Calculated properties

Calculations on the Hf2RuAl3 (10-10) surface [P6_3/mmc] (13.6 Å film) with r2SCAN yield a γ_surf of 1.84 J m-2.
With LDA, we obtain for the Sc3Zn4Al2 (110) surface [C2/m] (7.7 Å film) (remark: doubtful: it includes the strain energy of another functional's geometry) a γ_surf of 1.94 J m-2.
Calculations on the Sc3AuAl2 (110) surface [P4/mmm] (12.0 Å film) with HSE06 (remark: doubtful: it includes the strain energy of another functional's geometry) yield a γ_surf of 1.33 J m-2.
Calculations on the BaIrRhP2 (100) surface [I-4m2] (3.9 Å film) with HISS (remark: doubtful: it includes the strain energy of another functional's geometry) yield a γ_surf of 1.17 J m-2.
With optB86b-vdW, we obtain for the (11-20) surface of CsSnBi [P63mc] (9.2 Å film) (remark: doubtful: it includes the strain energy of another functional's geometry) a γ_surf of 0.43 J m-2.
With PET-OMat-S (machine-learned potential), we obtain for the Tl2PtCl6 (111) surface [Fm-3m] (11.2 Å film) a γ_surf of 0.04 J m-2.
With HISS, we obtain for the (010) surface of Ti6MoCo5 [Cmmm] (18.8 Å film) (remark: doubtful: it includes the strain energy of another functional's geometry) a γ_surf of 2.14 J m-2.
With r2SCAN+D3(BJ)-ATM+SOC, we obtain for the Ca2BiF (100) surface [P4/nmm] (11.6 Å film) a γ_surf of 0.77 J m-2.
Calculations on the Cs2MgCl4 (100) surface [I4/mmm] (7.6 Å film) with HSE06 yield a γ_surf of 0.19 J m-2.
Calculations on the Fr5HF4 (001) surface [I4/m] (12.3 Å film) with r2SCAN+D4 yield a γ_surf of 0.17 J m-2.
With PET-OMAD-S (machine-learned potential), we obtain for the SrPdSi3 (100) surface [I4mm] (8.5 Å film) a γ_surf of 0.90 J m-2.
With r2SCAN, we obtain for the (100) surface of Ir2Ni [Immm] (12.1 Å film) a γ_surf of 2.94 J m-2.